Formula & Symmetry & Method & Result \\
\hline
rhombohedral WZnO$_2$ & R-3m & GGA-PBEsol & density of states within about 0.2 eV of the Fermi energy 0.426 states/eV per atom; avg. Fermi velocity v$_F$ 5.746 10⁵ m/s \\
monoclinic Sr$_2$RuCuZn$_6$ & C2/m & r²SCAN & ΔH$_f$ -0.2 eV/atom \\
TiMo2Ni & R-3m & r²SCAN & theoretical density 8.397 g/cc; ⟨d$_{NN}$⟩ 2.663 Å; lattice parameter along the a axis 2.718 Å; c lattice constant 27.68 Å; mean Ti-site bond distance (CN = 12) 2.828 Å \\
monoclinic CaTiGeO$_5$ & C2/c & GGA-PBEsol & ΔH$_f$ -2.7 eV/atom \\